Computed values

[Co(NO2)(H2O)4]⁺ in aqueous solution (distorted octahedral, quartet, ligand bound by 2 O; ligand, in any protonation state: nitrite) was studied in B3LYP-D4/C-PCM with no outer waters, where its Co–O(ligand) bond length equals 2.174 Å, its shortest Co–OH2 bond length equals 2.102 Å and its longest Co–OH2 bond length equals 2.107 Å.
Within B3LYP-D4/C-PCM with no outer waters, the dication [Co(H3SiO4)(H2O)5]²⁺ in water (octahedral, singlet, ligand bound by 1 O, protonated at O ×3; ligand, in any protonation state: silicate) is found to have a Co–O(ligand) bond length of 1.858 Å, a shortest Co–OH2 bond length of 1.921 Å and a longest Co–OH2 bond length of 1.954 Å.